Simulation summary

According to r2SCAN on r2SCAN+rVV10 geometries, a surface Hf atom (bonded to 3 O and 4 F, and to S of the adsorbate; 2.1 Å below the adsorbate-free surface's top heavy atom) beside intact adsorbed EtSH on fluorinated monoclinic HfO₂(1̄11) surface (18.3 F/nm²) (areal coverage of 0.76 per square nanometer) (remark: the surface is metastable, as it has a lower form; a bond of the surface opens) has a Bader charge of Hf (ground state) of 2.68 e and a Bader charge of Hf (with the core hole, counting its charge) of 2.79 e.